Relaxed structures from a DFT study of these cases:
- an O vacancy with added H near the interface of Al2O3 on 4H-SiC(0001)
- an O vacancy near the interface of Al2O3 on 4H-SiC(0001)

They can include metastable forms and reference structures, such as a clean host or a free molecule. Learned potentials proposed many of the starting structures, and made any amorphous part.

A periodic cell (Al50C75H5O80Si75, net moment 1 μB), relaxed in r2SCAN:
285
Lattice="11.0974 0 0 -0.4268 11.0892 0 0.2194 0.2714 24.2736" pbc="T T T"
C 8.181 0.778 0.135
C 10.341 3.092 0.231
C 7.321 3.726 0.233
C 4.292 4.443 0.167
C 6.493 6.652 0.191
C 0.467 8.217 0.152
C 5.606 9.605 0.233
C 0.043 0.114 0.301
C 5.185 1.501 0.306
C 2.226 2.337 0.348
C 3.475 7.533 0.301
C 8.691 8.903 0.268
C 1.308 5.252 0.389
C 9.475 5.975 0.426
C 2.646 10.389 0.528
Si 6.494 0.248 0.81
Si 8.622 2.505 0.792
Si 5.61 3.255 0.835
Si 4.761 6.185 0.757
Si 1.733 7.029 0.847
Si 6.911 8.39 0.801
Si 3.496 1.042 0.941
Si 0.474 1.85 0.879
Si 7.741 5.441 0.883
Si 0.893 9.909 0.852
Si 9.006 10.675 0.881
Si 2.651 4.05 0.992
Si 9.939 7.697 0.966
Si 3.968 9.188 0.998
Si 10.722 4.742 1.062
C 6.479 0.29 2.739
C 8.618 2.511 2.732
C 4.757 6.217 2.71
C 6.927 8.419 2.73
C 3.486 1.062 2.821
C 0.509 1.802 2.783
C 5.614 3.26 2.751
C 2.633 4.022 2.846
C 7.748 5.464 2.781
C 1.775 6.974 2.768
C 9.909 7.699 2.832
C 0.909 9.921 2.778
C 9.025 10.653 2.779
C 10.737 4.739 2.893
C 3.929 9.185 2.858
Si 1.773 0.553 3.41
Si 9.887 1.293 3.394
Si 6.908 2.02 3.362
Si 3.926 2.782 3.431
Si 9.014 4.227 3.426
Si 6.036 4.985 3.382
Si 3.066 5.756 3.409
Si 8.187 7.192 3.401
Si 5.215 7.928 3.387
Si 2.2 8.694 3.417
Si 10.31 9.432 3.42
Si 7.324 10.15 3.385
Si 4.356 10.912 3.424
Si 0.929 3.506 3.461
Si 0.085 6.476 3.455
C 1.78 0.546 5.313
C 9.893 1.292 5.303
C 6.904 2.023 5.28
C 3.922 2.771 5.324
C 0.934 3.501 5.344
C 9.029 4.238 5.319
C 6.043 4.986 5.292
C 3.065 5.735 5.314
C 0.083 6.464 5.339
C 8.187 7.198 5.301
C 5.205 7.931 5.296
C 2.204 8.68 5.317
C 10.318 9.426 5.314
C 7.327 10.15 5.292
C 4.345 10.904 5.316
Si 6.481 0.298 5.911
Si 3.489 1.042 5.93
Si 0.503 1.774 5.941
Si 8.604 2.516 5.922
Si 5.635 3.261 5.918
Si 2.643 4.003 5.941
Si 10.742 4.734 5.945
Si 7.753 5.477 5.922
Si 4.774 6.216 5.931
Si 1.786 6.957 5.949
Si 9.891 7.699 5.931
Si 6.907 8.426 5.921
Si 3.919 9.169 5.92
Si 0.927 9.909 5.936
Si 9.035 10.652 5.917
C 6.478 0.291 7.803
C 3.492 1.036 7.823
C 0.509 1.769 7.837
C 8.604 2.518 7.817
C 5.64 3.262 7.816
C 2.644 3.993 7.837
C 10.744 4.73 7.837
C 7.764 5.48 7.813
C 4.775 6.213 7.828
C 1.785 6.943 7.841
C 9.892 7.699 7.815
C 6.904 8.424 7.812
C 3.915 9.165 7.823
C 0.934 9.898 7.828
C 9.04 10.65 7.807
Si 8.181 0.787 8.417
Si 5.207 1.532 8.42
Si 10.313 2.998 8.448
Si 4.355 4.487 8.448
Si 8.606 8.924 8.442
Si 5.627 9.65 8.438
Si -0.345 11.125 8.447
Si 2.221 2.265 8.461
Si 7.343 3.772 8.454
Si 1.358 5.216 8.465
Si 9.467 5.982 8.454
Si 6.487 6.698 8.46
Si 3.491 7.439 8.461
Si 0.498 8.171 8.462
Si 2.636 10.402 8.454
C 8.172 0.784 10.307
C 5.214 1.54 10.312
C 10.301 2.983 10.342
C 9.482 5.997 10.334
C 8.596 8.932 10.325
C 5.618 9.639 10.343
C 10.756 11.107 10.343
C 2.236 2.26 10.39
C 7.352 3.792 10.377
C 4.357 4.475 10.352
C 1.359 5.193 10.373
C 6.492 6.691 10.352
C 3.481 7.432 10.37
C 0.5 8.154 10.366
C 2.636 10.405 10.366
Si 6.471 0.278 10.881
Si 0.501 1.752 10.928
Si 8.579 2.501 10.908
Si 5.657 3.263 10.922
Si 3.915 9.156 10.949
Si 9.023 10.647 10.909
Si 3.531 1.032 10.959
Si 2.653 3.991 10.958
Si 10.721 4.726 10.957
Si 7.814 5.535 11.044
Si 4.79 6.21 10.961
Si 1.769 6.91 10.971
Si 9.87 7.721 10.989
Si 6.898 8.41 10.994
Si 0.931 9.867 10.976
H 6.383 0.282 12.406
H 0.517 1.707 12.406
O 10.627 4.693 12.545
H 4.757 6.178 12.454
O 9.031 10.743 12.549
O 8.409 2.418 12.566
O 5.646 3.18 12.606
O 2.801 4.007 12.646
O 1.797 6.847 12.641
O 9.719 7.916 12.645
O 6.897 8.288 12.595
O 3.849 9.255 12.591
O 0.906 9.672 12.625
O 3.75 1.075 12.652
O 8.03 5.689 12.687
Al 4.062 2.98 13.59
Al 8.067 7.435 13.599
Al 3.959 10.707 13.569
Al 9.505 1.104 13.729
Al 9.378 4.231 13.689
Al 1.828 8.397 13.743
Al 10.044 9.454 13.739
Al 6.927 2.505 13.834
Al 2.521 5.425 13.948
O 10.279 2.672 14.155
O 10.397 11.143 14.428
O 7.852 1.038 14.542
O 7.767 3.846 14.611
O 2.606 10.072 14.614
O 5.148 2.032 14.671
O 2.793 7.089 14.743
O 8.596 8.922 14.65
O 3.926 4.438 14.75
O 0.35 8.736 14.805
O 1.987 1.661 14.853
Al 1.009 11.051 14.884
O 1.239 4.561 14.963
O 5.076 10.484 15.041
Al 0.677 2.815 15.067
O 9.745 5.343 15.064
O 7.528 6.841 15.263
Al 7.864 5.183 15.779
Al 6.617 11.193 15.767
Al 0.122 5.532 15.985
Al 3.816 9.603 16.101
Al 4.674 1.426 16.266
Al 8.047 8.401 16.284
Al 4.417 4.423 16.454
Al 2.843 7.188 16.508
O 10.961 2.42 16.646
O 0.559 10.659 16.613
O 6.207 4.361 16.723
O 0.974 6.907 16.657
Al 0.328 8.62 16.652
O 4.538 8.027 16.754
O 6.331 1.366 16.874
O 2.305 8.896 16.882
O 7.328 10.057 16.892
O 3.441 11.124 16.994
O 4.002 2.804 17.174
O 9.649 8.474 17.161
O 8.799 5.099 17.325
O 3.229 5.558 17.263
Al 0.222 0.948 17.528
O 0.277 4.734 17.61
Al 6.818 2.915 17.663
Al 9.951 3.611 17.728
O 7.184 7.516 17.791
O 8.495 2.573 17.937
Al 1.901 10.462 17.882
O 1.828 1.109 18.333
Al 5.397 7.797 18.341
Al 1.814 5.214 18.378
Al 8.517 6.485 18.404
O 10.087 0.217 18.526
Al 3.212 2.155 18.634
O 0.579 9.012 18.589
Al 7.129 10.322 18.708
O 5.541 9.574 18.894
Al 9.917 8.989 18.981
O 2.278 3.61 19.165
O 10.439 2.802 19.283
O 6.183 3.378 19.322
Al 9.112 1.488 19.38
O 5.491 6.236 19.444
O 9.751 7.219 19.425
O 2.596 10.044 19.439
O 7.342 0.841 19.535
O 4.531 1.166 19.528
O 3.727 7.865 19.528
O 1.603 6.437 19.65
Al 1.953 8.307 19.651
O 8.287 9.404 19.668
Al 4.243 10.429 19.743
O 8.183 5.401 19.783
Al 6.541 4.974 19.983
Al 0.838 3.06 20.082
Al 5.91 2.013 20.444
Al 4.41 6.845 20.761
Al 9.374 6.242 20.939
O 1.298 1.627 20.957
O 9.55 1.056 21.149
O 10.422 9.658 21.072
O 0.626 4.36 21.19
Al 1.447 6 21.444
Al 11.183 0.346 21.508
O 4.364 2.695 21.512
O 1.726 8.415 21.476
Al 8.535 9.185 21.467
O 4.41 10.153 21.485
O 3.379 5.613 21.58
O 8.204 7.385 21.67
O 5.622 7.75 21.739
O 7.167 2.275 21.814
O 6.451 5.045 21.801
O 10.882 6.818 21.769
Al 2.843 1.637 21.917
O 7.181 10.262 22.006
O 9.214 4.658 22.058
Al 2.859 9.562 22.285
Al 8.237 0.853 22.385
Al 0.029 8.483 22.442
O 2.147 11.106 22.361
Al 6.814 6.727 22.515
Al 7.655 3.884 22.555
Al 3.921 4.17 22.581
Al 5.627 9.425 22.552
Al 10.842 4.28 22.755
O 9.361 9.096 23.13
O 11.133 0.498 23.183
O 2.591 2.898 23.153
O 1.235 5.34 23.233
O 3.733 8.335 23.206
H 5.373 1.764 23.484
H 9.743 6.299 23.612

A periodic cell (Al50C75H5O80Si75, net moment 1 μB), relaxed in r2SCAN:
285
Lattice="11.0974 0 0 -0.4268 11.0892 0 0.2194 0.2714 24.2736" pbc="T T T"
C 8.171 0.78 0.121
C 10.322 3.062 0.216
C 7.309 3.731 0.207
C 4.277 4.422 0.172
C 6.478 6.64 0.22
C 0.433 8.19 0.207
C 5.579 9.612 0.176
C 0.052 0.073 0.292
C 5.17 1.5 0.312
C 3.424 7.497 0.275
C 8.673 8.897 0.255
C 2.582 10.46 0.283
C 2.208 2.319 0.375
C 1.288 5.218 0.372
C 9.455 5.962 0.421
Si 6.479 0.248 0.802
Si 8.601 2.505 0.787
Si 5.604 3.254 0.838
Si 4.735 6.173 0.763
Si 6.886 8.384 0.785
Si 0.454 1.823 0.881
Si 7.725 5.434 0.897
Si 1.7 6.998 0.865
Si 3.918 9.191 0.899
Si 0.869 9.88 0.883
Si 8.995 10.666 0.852
Si 3.487 1.056 0.98
Si 2.634 4.038 0.999
Si 10.701 4.723 1.046
Si 9.909 7.682 0.985
C 6.468 0.281 2.723
C 8.599 2.507 2.721
C 5.602 3.253 2.746
C 4.735 6.21 2.704
C 6.905 8.423 2.709
C 3.473 1.042 2.825
C 0.492 1.788 2.775
C 2.619 4.009 2.845
C 7.731 5.457 2.784
C 1.751 6.952 2.773
C 9.881 7.69 2.838
C 3.89 9.188 2.774
C 0.915 9.909 2.774
C 9.022 10.651 2.751
C 10.718 4.725 2.877
Si 1.758 0.542 3.417
Si 9.87 1.288 3.389
Si 6.892 2.012 3.362
Si 3.914 2.773 3.434
Si 8.997 4.221 3.426
Si 6.018 4.98 3.385
Si 3.048 5.744 3.414
Si 8.159 7.189 3.404
Si 5.185 7.932 3.357
Si 2.188 8.676 3.41
Si 10.301 9.424 3.414
Si 7.316 10.146 3.374
Si 4.344 10.894 3.412
Si 0.911 3.496 3.457
Si 0.061 6.463 3.457
C 1.767 0.541 5.308
C 9.877 1.288 5.288
C 6.888 2.015 5.273
C 3.908 2.761 5.318
C 0.917 3.496 5.332
C 9.012 4.235 5.309
C 6.025 4.981 5.287
C 3.05 5.728 5.308
C 0.063 6.458 5.333
C 8.162 7.198 5.297
C 5.181 7.935 5.271
C 2.196 8.673 5.305
C 10.307 9.423 5.299
C 7.315 10.147 5.276
C 4.332 10.891 5.301
Si 6.465 0.289 5.915
Si 3.477 1.032 5.933
Si 0.487 1.77 5.936
Si 8.589 2.513 5.917
Si 5.619 3.254 5.921
Si 2.628 3.997 5.938
Si 10.725 4.729 5.942
Si 7.734 5.474 5.921
Si 4.757 6.216 5.926
Si 1.771 6.951 5.945
Si 9.873 7.697 5.926
Si 6.883 8.428 5.919
Si 3.905 9.165 5.929
Si 0.918 9.904 5.933
Si 9.022 10.648 5.91
C 6.462 0.285 7.805
C 3.482 1.032 7.821
C 0.496 1.768 7.82
C 8.59 2.518 7.799
C 5.625 3.256 7.812
C 2.631 3.991 7.822
C 10.73 4.728 7.823
C 7.748 5.48 7.803
C 4.761 6.215 7.816
C 1.771 6.942 7.827
C 9.876 7.699 7.804
C 6.88 8.428 7.811
C 3.901 9.166 7.83
C 0.923 9.895 7.819
C 9.025 10.647 7.788
Si 8.171 0.788 8.411
Si 5.195 1.527 8.439
Si 10.299 2.995 8.437
Si 7.33 3.77 8.448
Si 4.342 4.487 8.442
Si 9.453 5.98 8.443
Si 8.588 8.926 8.436
Si 10.737 11.125 8.432
Si 2.209 2.265 8.456
Si 1.345 5.214 8.454
Si 6.472 6.7 8.459
Si 3.476 7.439 8.464
Si 0.486 8.169 8.454
Si 5.607 9.651 8.474
Si 2.622 10.403 8.472
C 8.168 0.792 10.277
C 5.205 1.542 10.328
C 10.29 2.986 10.322
C 4.346 4.478 10.338
C 9.472 5.997 10.316
C 6.481 6.695 10.349
C 8.583 8.936 10.316
C 10.741 11.114 10.315
C 2.223 2.267 10.367
C 7.343 3.795 10.361
C 1.346 5.193 10.351
C 3.464 7.43 10.358
C 0.493 8.155 10.351
C 5.592 9.642 10.402
C 2.614 10.416 10.389
Si 6.468 0.294 10.945
Si 0.494 1.757 10.907
Si 8.571 2.502 10.893
Si 5.65 3.267 10.917
Si 2.64 3.995 10.948
Si 10.713 4.726 10.939
Si 9.01 10.662 10.89
Si 3.52 1.054 10.997
Si 7.806 5.534 11.033
Si 4.774 6.212 10.953
Si 1.757 6.9 10.968
Si 9.865 7.72 10.964
Si 6.886 8.415 11.002
Si 3.865 9.152 11.012
Si 0.901 9.877 10.962
H 6.582 0.414 12.43
H 0.506 1.706 12.384
H 4.744 6.18 12.444
O 10.629 4.688 12.526
O 9.051 10.759 12.527
O 8.429 2.462 12.558
O 5.65 3.21 12.593
O 2.788 4.031 12.629
O 1.776 6.814 12.635
O 9.735 7.902 12.619
O 6.907 8.282 12.604
O 0.825 9.686 12.609
O 3.607 1.227 12.688
O 8.037 5.685 12.673
O 3.553 9.038 12.663
Al 3.992 10.681 13.448
Al 4.05 2.953 13.559
Al 8.118 7.441 13.565
Al 9.532 1.094 13.72
Al 9.383 4.198 13.659
Al 1.942 8.425 13.668
Al 10.14 9.462 13.682
Al 6.927 2.512 13.821
Al 2.517 5.424 13.927
O 10.299 2.665 14.14
O 10.428 11.151 14.416
O 7.888 1.046 14.541
O 7.782 3.843 14.623
O 8.675 8.936 14.612
O 2.641 10.146 14.62
O 5.211 2.077 14.662
O 3.927 4.432 14.727
O 2.816 7.076 14.741
O 0.424 8.761 14.786
O 1.991 1.676 14.928
Al 1.032 11.068 14.899
O 1.25 4.554 14.977
O 9.773 5.32 15.046
Al 0.678 2.814 15.071
O 5.082 10.521 15.127
O 7.598 6.853 15.239
Al 7.959 5.196 15.757
Al 6.649 11.2 15.756
Al 0.137 5.514 15.999
Al 3.793 9.64 16.094
Al 4.737 1.39 16.214
Al 8.126 8.411 16.218
Al 4.44 4.414 16.414
Al 2.821 7.177 16.496
O 10.912 2.406 16.639
Al 0.343 8.628 16.616
O 0.54 10.681 16.634
O 0.961 6.908 16.665
O 6.232 4.408 16.766
O 4.512 8.023 16.818
O 6.393 1.39 16.896
O 2.29 8.903 16.86
O 7.341 10.036 16.877
O 3.436 11.158 17.029
O 4.051 2.789 17.12
O 9.674 8.463 17.165
O 8.906 5.104 17.324
O 3.25 5.55 17.27
Al 0.198 0.965 17.571
O 0.348 4.706 17.648
Al 6.828 2.961 17.698
O 7.273 7.461 17.712
Al 10.026 3.591 17.769
Al 1.886 10.461 17.867
O 8.51 2.659 18.106
Al 5.61 7.79 18.203
O 1.815 1.121 18.379
Al 1.882 5.176 18.419
Al 8.643 6.52 18.365
O 9.619 11.234 18.542
Al 3.274 2.116 18.555
O 0.563 9.085 18.625
Al 7.108 10.329 18.672
O 5.526 9.497 18.874
Al 9.883 9.102 18.995
O 10.625 2.617 19.235
O 2.384 3.561 19.198
Al 9.128 1.478 19.41
O 6.145 3.47 19.361
O 9.82 7.263 19.438
O 2.676 10.017 19.356
O 4.589 1.196 19.471
O 5.348 6.47 19.513
O 7.352 0.823 19.554
O 8.159 9.305 19.609
O 1.688 6.445 19.684
Al 4.294 10.48 19.671
O 8.127 5.529 19.758
Al 1.768 8.427 19.833
Al 6.468 5.127 19.938
Al 1.016 2.834 20.101
Al 5.909 2.052 20.453
O 3.374 8.14 20.599
Al 9.429 6.291 20.926
O 10.19 9.718 20.929
O 1.514 1.366 21.039
Al 4.417 6.9 21.06
O 9.611 1.173 21.205
O 0.681 4.177 21.179
Al 1.505 5.811 21.427
Al 8.509 9.189 21.405
O 4.51 10.332 21.434
Al 11.148 0.269 21.488
O 1.355 9.092 21.521
O 4.422 2.555 21.605
O 3.421 5.472 21.599
O 11.021 6.841 21.74
O 8.279 7.399 21.717
O 7.2 2.342 21.79
O 6.445 5.149 21.778
O 5.725 7.883 21.852
O 9.25 4.688 22.008
Al 3.018 9.335 22.039
O 7.267 10.364 21.969
Al 2.981 1.44 22.122
Al 8.255 0.946 22.384
Al 7.656 3.958 22.514
Al -0.003 8.514 22.539
Al 5.75 9.602 22.483
Al 3.938 4.064 22.613
Al 6.879 6.786 22.567
Al 10.846 4.193 22.727
O 2.753 10.959 23.032
O 0.39 0.348 23.14
O 3.514 8.038 23.119
O 9.373 9.148 23.111
O 2.601 2.816 23.173
O 1.231 5.249 23.216
H 5.364 1.763 23.491
H 9.727 6.28 23.608

A periodic cell (Al50C75H5O80Si75, charge -1), relaxed in r2SCAN:
285
Lattice="11.0974 0 0 -0.4268 11.0892 0 0.2194 0.2714 24.2736" pbc="T T T"
C 8.173 0.776 0.12
C 10.327 3.051 0.195
C 7.317 3.731 0.199
C 4.281 4.419 0.165
C 6.481 6.639 0.221
C 0.433 8.182 0.203
C 5.581 9.609 0.178
C 0.052 0.064 0.298
C 5.173 1.497 0.305
C 1.29 5.208 0.349
C 3.428 7.492 0.266
C 8.673 8.891 0.261
C 2.585 10.454 0.277
C 2.213 2.312 0.368
C 9.456 5.959 0.409
Si 6.481 0.247 0.8
Si 8.606 2.501 0.778
Si 5.609 3.252 0.828
Si 4.737 6.17 0.759
Si 1.701 6.99 0.85
Si 6.886 8.382 0.79
Si 0.457 1.817 0.873
Si 7.729 5.432 0.893
Si 3.919 9.187 0.895
Si 0.87 9.873 0.879
Si 8.994 10.662 0.855
Si 3.49 1.051 0.974
Si 2.636 4.034 0.988
Si 10.702 4.716 1.022
Si 9.909 7.676 0.982
C 6.467 0.283 2.716
C 8.6 2.509 2.71
C 5.603 3.256 2.735
C 4.734 6.212 2.696
C 6.903 8.426 2.707
C 9.019 10.652 2.749
C 3.473 1.043 2.815
C 0.49 1.789 2.765
C 2.618 4.011 2.832
C 7.731 5.46 2.776
C 1.75 6.951 2.758
C 9.878 7.69 2.832
C 3.889 9.189 2.767
C 0.914 9.908 2.767
C 10.718 4.726 2.856
Si 1.755 0.544 3.407
Si 9.868 1.29 3.383
Si 6.892 2.015 3.355
Si 3.913 2.776 3.422
Si 0.909 3.499 3.445
Si 8.997 4.225 3.416
Si 6.018 4.984 3.377
Si 3.046 5.746 3.404
Si 0.059 6.463 3.446
Si 8.156 7.193 3.403
Si 5.184 7.936 3.354
Si 2.187 8.676 3.403
Si 10.298 9.425 3.408
Si 7.312 10.15 3.374
Si 4.343 10.897 3.406
C 1.76 0.548 5.29
C 9.87 1.296 5.278
C 6.883 2.023 5.26
C 3.904 2.771 5.301
C 0.912 3.505 5.317
C 9.008 4.245 5.297
C 6.022 4.992 5.272
C 3.046 5.736 5.295
C 0.058 6.466 5.319
C 8.155 7.209 5.294
C 5.178 7.944 5.263
C 2.192 8.68 5.294
C 10.301 9.43 5.288
C 7.308 10.156 5.269
C 4.329 10.9 5.289
Si 6.46 0.299 5.914
Si 3.472 1.041 5.916
Si 0.48 1.778 5.922
Si 8.581 2.523 5.91
Si 5.617 3.265 5.91
Si 2.623 4.006 5.924
Si 10.72 4.738 5.932
Si 7.729 5.484 5.917
Si 4.754 6.226 5.915
Si 1.765 6.959 5.933
Si 9.866 7.706 5.921
Si 6.875 8.444 5.925
Si 3.903 9.177 5.924
Si 0.91 9.911 5.92
Si 9.014 10.656 5.905
C 6.454 0.303 7.795
C 3.471 1.045 7.79
C 0.486 1.781 7.8
C 8.58 2.534 7.785
C 5.62 3.276 7.789
C 2.623 4.005 7.804
C 10.723 4.742 7.809
C 7.739 5.498 7.796
C 4.755 6.229 7.8
C 1.762 6.953 7.812
C 9.867 7.712 7.796
C 6.867 8.453 7.816
C 3.896 9.183 7.818
C 0.911 9.907 7.799
C 9.014 10.658 7.776
Si 8.158 0.803 8.416
Si 5.188 1.546 8.425
Si 2.2 2.278 8.432
Si 10.289 3.009 8.421
Si 7.32 3.784 8.44
Si 4.335 4.5 8.429
Si 1.336 5.225 8.443
Si 9.444 5.993 8.437
Si 3.469 7.452 8.44
Si 0.477 8.183 8.441
Si 8.577 8.943 8.434
Si 2.611 10.419 8.436
Si 10.724 11.138 8.418
Si 6.463 6.722 8.457
Si 5.596 9.69 8.511
C 8.178 0.82 10.264
C 5.175 1.583 10.276
C 2.202 2.287 10.339
C 10.288 3.009 10.297
C 4.331 4.505 10.32
C 1.335 5.205 10.342
C 9.461 6.012 10.308
C 6.468 6.719 10.344
C 3.446 7.433 10.327
C 0.484 8.171 10.337
C 8.569 8.956 10.312
C 2.599 10.435 10.336
C 10.733 11.129 10.296
C 7.33 3.809 10.352
C 5.568 9.695 10.442
Si 3.509 1.079 10.913
Si 0.479 1.774 10.886
Si 8.575 2.518 10.875
Si 5.625 3.279 10.899
Si 2.634 4.006 10.936
Si 10.701 4.737 10.932
Si 4.762 6.229 10.935
Si 1.744 6.912 10.95
Si 3.834 9.15 10.941
Si 0.893 9.899 10.943
Si 8.998 10.686 10.877
Si 7.79 5.549 11.027
Si 9.853 7.737 10.953
Si 6.861 8.451 11.015
Si 6.49 0.422 11.158
H 0.5 1.725 12.363
H 4.713 6.211 12.427
O 8.494 2.516 12.547
O 10.612 4.677 12.517
O 9.078 10.762 12.518
O 3.637 1.13 12.603
O 5.612 3.267 12.573
O 2.783 4.01 12.622
O 1.776 6.822 12.618
O 9.753 7.906 12.61
O 6.932 8.271 12.607
O 3.425 9.129 12.57
O 0.81 9.71 12.594
O 8.028 5.693 12.663
H 5.407 10.469 13.39
Al 3.888 10.702 13.417
Al 4.08 2.961 13.561
Al 9.352 4.127 13.627
Al 8.137 7.43 13.562
Al 1.954 8.423 13.637
Al 9.546 1.079 13.727
Al 6.911 2.387 13.712
Al 10.147 9.483 13.653
Al 2.525 5.414 13.926
O 10.315 2.642 14.14
O 10.423 11.142 14.437
O 7.929 1.018 14.559
O 5.198 2.005 14.617
O 7.74 3.787 14.587
O 8.721 8.915 14.618
O 3.941 4.434 14.713
O 2.823 7.084 14.723
O 2.713 10.181 14.708
O 0.478 8.839 14.783
O 1.969 1.649 14.912
Al 1.021 11.035 14.939
O 1.257 4.546 14.973
O 9.763 5.263 15.019
Al 0.68 2.803 15.069
O 7.622 6.846 15.239
Al 7.95 5.162 15.71
O 5.12 10.681 15.723
Al 7.191 0.193 15.896
Al 0.123 5.499 15.981
Al 4.857 1.298 16.219
Al 8.15 8.416 16.22
Al 3.765 9.717 16.261
Al 4.459 4.403 16.399
Al 2.816 7.188 16.484
O 10.894 2.417 16.645
O 0.945 6.921 16.601
Al 0.342 8.632 16.603
O 0.493 10.687 16.682
O 6.25 4.484 16.77
O 6.497 1.526 16.947
O 4.472 8.036 16.876
O 2.262 8.922 16.921
O 7.484 10.07 16.941
O 4.117 2.77 17.061
O 3.692 0.221 17.181
O 3.253 5.546 17.239
O 9.695 8.438 17.18
O 8.92 5.112 17.298
Al 0.129 0.977 17.593
O 0.369 4.717 17.644
Al 6.859 3.068 17.723
O 7.278 7.479 17.71
Al 10.042 3.614 17.79
Al 1.783 10.46 17.971
O 8.52 2.732 18.193
Al 5.618 7.803 18.214
Al 8.646 6.516 18.343
Al 3.299 1.969 18.405
Al 1.931 5.116 18.408
O 1.697 1.133 18.488
O 9.562 11.247 18.572
O 0.556 9.089 18.678
Al 7.16 10.34 18.712
O 5.55 9.522 18.872
Al 9.88 9.062 19.018
O 2.449 3.495 19.118
O 10.643 2.615 19.242
Al 9.125 1.518 19.449
O 6.144 3.497 19.38
O 9.832 7.237 19.432
O 2.668 10.022 19.413
O 4.607 1.184 19.484
O 5.364 6.482 19.525
O 7.367 0.827 19.602
O 8.167 9.269 19.646
O 8.132 5.529 19.745
O 1.72 6.411 19.666
Al 4.303 10.48 19.68
Al 1.783 8.392 19.847
Al 1.098 2.744 20.021
Al 6.475 5.142 19.951
Al 5.919 2.054 20.44
O 3.398 8.131 20.59
Al 9.443 6.266 20.915
O 10.201 9.704 20.953
O 1.533 1.329 21.071
O 0.755 4.107 21.143
Al 4.434 6.895 21.072
O 9.626 1.18 21.23
Al 1.523 5.766 21.399
Al 8.52 9.171 21.431
O 4.523 10.321 21.442
Al 11.157 0.263 21.499
O 1.369 9.043 21.532
O 4.445 2.547 21.617
O 3.444 5.461 21.594
O 11.039 6.811 21.721
O 8.304 7.373 21.726
O 7.212 2.343 21.793
O 6.469 5.152 21.787
O 5.748 7.88 21.855
O 9.285 4.653 21.981
Al 3.029 9.328 22.029
O 7.281 10.354 21.985
Al 3.01 1.43 22.114
Al 8.257 0.943 22.385
Al 7.68 3.952 22.507
Al 0.001 8.488 22.534
Al 5.76 9.595 22.49
Al 3.948 4.051 22.608
Al 6.896 6.781 22.574
Al 10.887 4.131 22.68
O 2.756 10.947 23.028
O 3.535 8.031 23.109
O 9.373 9.124 23.122
O 0.379 0.315 23.151
O 2.614 2.803 23.17
O 1.245 5.219 23.192
H 5.37 1.76 23.485
H 9.729 6.27 23.595
